First-principles data

## amorphous In-Ga oxide (In:Ga = 2:1), O atom (bonded to 3 In; 3.81 Å from the defect) at two interstitial H from a split H2 (charge 0; as one H on metal and a hydroxyl; the metals nearest to either H are In at 1.8 Å, Ga at 2.6 Å, In at 2.7 Å, In at 2.7 Å and In at 2.8 Å)
r2SCAN meta-GGA results
remark: such values missed their lab check; a learned potential made the glass
¹⁷O quadrupole coupling constant (C_Q): 5.20 MHz
η_Q: 0.41

## gallium zinc oxide (amorphous, 1 Ga per 1 Zn), O atom (bonded to 2 Ga and 1 Zn; 3.18 Å from the defect) at an O vacancy (charge 0; the missing O was bonded to 1 Ga and 2 Zn; nearest metals Ga at 1.4 Å, Zn at 1.5 Å, Zn at 1.8 Å, Ga at 3.3 Å and Ga at 3.4 Å)
LAK on r²SCAN geometries results
remark: such values missed their lab check; a learned potential made the glass
¹⁷O quadrupole coupling constant (C_Q): 3.87 MHz

## amorphous 2:1:3 indium-gallium-zinc oxide, O atom (bonded to 1 In and 3 Zn; 3.36 Å from the defect) at an O vacancy (charge +2; the missing O was bonded to 1 Ga and 3 Zn; nearest metals Zn at 2.2 Å, Ga at 2.2 Å, Zn at 2.2 Å, Zn at 2.6 Å and Ga at 3.2 Å)
r2SCAN meta-GGA results
remark: such values missed their lab check; a learned potential made the glass; includes a lasting rearrangement of the glass
¹⁷O quadrupole coupling constant (C_Q): -1.90 MHz
η_Q: 0.36

## indium zinc oxide (amorphous, 1 In per 2 Zn), O atom (bonded to 3 In and 1 Zn at 1.92 to 2.48 Å), melt-quench model no. 5, without defects
HSE06 on r²SCAN geometries results
remark: such values missed their lab check; a learned potential made the glass
¹⁷O quadrupole coupling constant (C_Q): -2.02 MHz

## amorphous In-Ga oxide (In:Ga = 3:1), O atom (bonded to 2 In and 1 Ga; 2.34 Å from the defect) at interstitial H (charge -1; as H on metal; nearest metals Ga at 1.6 Å, Ga at 2.9 Å, In at 2.9 Å, In at 3.0 Å and Ga at 3.2 Å)
HSE06 on r²SCAN geometries results
remark: such values missed their lab check; a learned potential made the glass; usually not the lowest form at this charge
¹⁷O quadrupole coupling constant (C_Q): 6.50 MHz

## amorphous 1:4:1 indium-gallium-zinc oxide, O atom (bonded to 2 In and 2 Ga; 3.51 Å from the defect) at interstitial H (charge -1; as a hydroxyl; nearest metals Ga at 2.3 Å, Ga at 2.5 Å, Ga at 2.5 Å, Ga at 2.6 Å and Ga at 2.7 Å)
LAK on r²SCAN geometries results
remark: such values missed their lab check; a learned potential made the glass; it may ionize in a larger cell; metals trap two of the electrons, and in HSE06 such forms are almost never as stable as charge +1
¹⁷O quadrupole coupling constant (C_Q): -1.36 MHz

## indium zinc oxide (amorphous, 2 In per 1 Zn), O atom (bonded to 1 In and 3 Zn; 3.02 Å from the defect) at an O vacancy holding two H (charge 0; as two H on metals; the missing O was bonded to 1 In and 2 Zn; nearest metals Zn at 2.0 Å, In at 2.1 Å, Zn at 2.3 Å, In at 3.4 Å and In at 3.4 Å)
HSE06 on r²SCAN geometries results
remark: such values missed their lab check; a learned potential made the glass
¹⁷O quadrupole coupling constant (C_Q): 2.77 MHz

## amorphous In-Ga-Zn oxide (In:Ga:Zn = 1:1:2), O atom (bonded to 1 In, 1 Ga and 1 Zn; 3.35 Å from the defect) at an O vacancy with one H 2.1 Å away (charge -1; as H on metal; the missing O was bonded to 1 Ga and 3 Zn; the metals nearest to the vacant site are Ga at 1.5 Å, Zn at 1.7 Å, Zn at 1.8 Å, Zn at 2.0 Å and Zn at 3.3 Å)
LAK on r²SCAN geometries results
remark: such values missed their lab check; a learned potential made the glass; it may ionize in a larger cell; metals trap two of the electrons, and in HSE06 such forms are almost never as stable as charge +1
¹⁷O quadrupole coupling constant (C_Q): 5.18 MHz

## gallium zinc oxide (amorphous, 2 Ga per 1 Zn), O atom (bonded to 3 Ga; 3.43 Å from the defect) at an O vacancy (charge 0; the missing O was bonded to 2 Ga and 1 Zn; nearest metals Ga at 1.4 Å, Zn at 1.7 Å, Ga at 1.8 Å, Zn at 3.3 Å and Ga at 3.5 Å)
HSE06 on r²SCAN geometries results
remark: such values missed their lab check; a learned potential made the glass
¹⁷O quadrupole coupling constant (C_Q): 5.96 MHz

## gallium zinc oxide (amorphous, 5 Ga per 1 Zn), O atom (bonded to 1 Ga and 2 Zn; 3.90 Å from the defect) at interstitial H (charge +1; as a hydroxyl; nearest metals Ga at 2.4 Å, Ga at 2.5 Å, Ga at 2.5 Å, Zn at 3.0 Å and Ga at 3.1 Å)
HSE06 on r²SCAN geometries results
remark: such values missed their lab check; a learned potential made the glass
¹⁷O quadrupole coupling constant (C_Q): 5.11 MHz

## amorphous 3:1:1 indium-gallium-zinc oxide, O atom (bonded to 3 In and 1 Zn at 1.97 to 2.26 Å), melt-quench model no. 5, without defects
HSE06 on r²SCAN geometries results
remark: such values missed their lab check; a learned potential made the glass; the sign means little, as η is near 1
¹⁷O quadrupole coupling constant (C_Q): -1.49 MHz

## amorphous 5:1:6 indium-gallium-zinc oxide, O atom (bonded to 1 Ga and 3 Zn; 2.93 Å from the defect) at an O vacancy (charge +2; the missing O was bonded to 1 In, 1 Ga and 2 Zn; nearest metals Zn at 1.9 Å, Zn at 2.2 Å, Ga at 2.4 Å, In at 2.6 Å and Zn at 3.1 Å)
LAK on r²SCAN geometries results
remark: such values missed their lab check; a learned potential made the glass
¹⁷O quadrupole coupling constant (C_Q): -3.00 MHz

## amorphous In-Ga oxide (In:Ga = 1:5), O atom (bonded to 1 In and 2 Ga; 3.25 Å from the defect) at interstitial H (charge +1; as a hydroxyl; nearest metals Ga at 2.4 Å, Ga at 2.6 Å, Ga at 2.7 Å, In at 2.8 Å and In at 2.9 Å)
LAK on r²SCAN geometries results
remark: such values missed their lab check; a learned potential made the glass
¹⁷O quadrupole coupling constant (C_Q): 4.76 MHz

## a-InGaZnO4 (cooling rate 3 K/ps), O atom (bonded to 1 In, 1 Ga and 2 Zn; 2.91 Å from the defect) at an O vacancy (charge +2; the missing O was bonded to 2 In, 1 Ga and 1 Zn; nearest metals Zn at 2.3 Å, Ga at 2.3 Å, In at 2.4 Å, In at 2.4 Å and Zn at 3.7 Å)
HSE06 on r²SCAN geometries results
remark: such values missed their lab check; a learned potential made the glass
¹⁷O quadrupole coupling constant (C_Q): -2.58 MHz

## indium gallium oxide (amorphous, 1 In per 2 Ga), O atom (bonded to 4 In; 3.70 Å from the defect) at an O vacancy (charge 0; the missing O was bonded to 2 In and 1 Ga; nearest metals Ga at 1.5 Å, In at 1.8 Å, In at 2.3 Å, Ga at 3.4 Å and Ga at 3.4 Å)
r2SCAN meta-GGA results
remark: such values missed their lab check; a learned potential made the glass
¹⁷O quadrupole coupling constant (C_Q): 4.61 MHz
η_Q: 0.32

## amorphous In-Zn oxide (In:Zn = 1:1), O atom (bonded to 1 In and 3 Zn; 3.41 Å from the defect) at an O vacancy holding one H (charge +1; as H on metal; the missing O was bonded to 1 In and 3 Zn; nearest metals Zn at 2.0 Å, In at 2.2 Å, Zn at 2.3 Å, In at 3.0 Å and Zn at 3.1 Å)
LAK on r²SCAN geometries results
remark: such values missed their lab check; a learned potential made the glass; includes a lasting rearrangement of the glass
¹⁷O quadrupole coupling constant (C_Q): 1.80 MHz

## amorphous 3:2:1 indium-gallium-zinc oxide, O atom (bonded to 2 In and 1 Ga; 3.67 Å from the defect) at interstitial H (charge -1; as H on metal; nearest metals In at 1.8 Å, Ga at 2.0 Å, Zn at 2.0 Å, Ga at 2.8 Å and Ga at 3.1 Å)
LAK on r²SCAN geometries results
remark: such values missed their lab check; a learned potential made the glass; usually not the lowest form at this charge
¹⁷O quadrupole coupling constant (C_Q): 4.23 MHz

## non-crystalline Ga2O3, O atom (bonded to 3 Ga at 1.82 to 1.93 Å) (the highest in coupling of 3 such), melt-quench model no. 5, without defects
r2SCAN meta-GGA results
remark: such values missed their lab check; a learned potential made the glass
¹⁷O quadrupole coupling constant (C_Q): 6.17 MHz
η_Q: 0.33

## amorphous 1:3:6 indium-gallium-zinc oxide, O atom (bonded to 2 Ga and 1 Zn; 3.76 Å from the defect) at interstitial H (charge -1; as a hydroxyl; nearest metals Zn at 2.4 Å, In at 2.6 Å, Ga at 2.6 Å, Ga at 2.6 Å and Zn at 2.7 Å)
LAK on r²SCAN geometries results
remark: such values missed their lab check; a learned potential made the glass; metals trap two of the electrons, and in HSE06 such forms are almost never as stable as charge +1
¹⁷O quadrupole coupling constant (C_Q): 3.87 MHz

## amorphous Ga-Zn oxide (Ga:Zn = 1:2), O atom (bonded to 2 Ga and 1 Zn; 2.85 Å from the defect) at an O vacancy (charge 0; the missing O was bonded to 3 Ga; nearest metals Ga at 1.4 Å, Ga at 1.7 Å, Ga at 2.4 Å, Zn at 3.4 Å and Zn at 3.7 Å)
r2SCAN meta-GGA results
remark: such values missed their lab check; a learned potential made the glass; includes a lasting rearrangement of the glass
¹⁷O quadrupole coupling constant (C_Q): 5.37 MHz
η_Q: 0.59

## amorphous 1:1:4 indium-gallium-zinc oxide, O atom (bonded to 1 Ga and 2 Zn; 2.98 Å from the defect) at an O vacancy (charge 0; the missing O was bonded to 1 In and 2 Zn; nearest metals Zn at 1.6 Å, Zn at 1.7 Å, In at 1.8 Å, Zn at 2.8 Å and In at 3.0 Å)
r2SCAN meta-GGA results
remark: such values missed their lab check; a learned potential made the glass
¹⁷O quadrupole coupling constant (C_Q): 4.38 MHz
η_Q: 0.54

## amorphous 2:1:2 indium-gallium-zinc oxide, O atom (bonded to 2 In, 1 Ga and 1 Zn; 2.71 Å from the defect) at an O vacancy holding one H (charge -1; as H on metal; the missing O was bonded to 1 Ga and 3 Zn; nearest metals Zn at 1.7 Å, Ga at 2.1 Å, Zn at 2.5 Å, Zn at 2.8 Å and In at 2.8 Å)
HSE06 on r²SCAN geometries results
remark: such values missed their lab check; a learned potential made the glass; it may ionize in a larger cell; metals trap two of the electrons, and in HSE06 such forms are almost never as stable as charge +1
¹⁷O quadrupole coupling constant (C_Q): -2.42 MHz

## amorphous 2:1:1 indium-gallium-zinc oxide, O atom (bonded to 3 In and 1 Zn; 2.98 Å from the defect) at an O vacancy (charge 0; the missing O was bonded to 1 In and 2 Ga; nearest metals In at 1.6 Å, Ga at 1.7 Å, Ga at 2.2 Å, Zn at 3.4 Å and Zn at 3.5 Å)
r2SCAN meta-GGA results
remark: such values missed their lab check; a learned potential made the glass; the sign means little, as η is near 1
¹⁷O quadrupole coupling constant (C_Q): 1.83 MHz
η_Q: 0.97

## amorphous 2:3:1 indium-gallium-zinc oxide, O atom (bonded to 1 In and 2 Ga; 2.79 Å from the defect) at interstitial H (charge -1; as H on metal; nearest metals In at 1.9 Å, In at 1.9 Å, In at 2.8 Å, Ga at 3.0 Å and Ga at 3.1 Å)
LAK on r²SCAN geometries results
remark: such values missed their lab check; a learned potential made the glass; usually not the lowest form at this charge; includes a lasting rearrangement of the glass
¹⁷O quadrupole coupling constant (C_Q): 5.13 MHz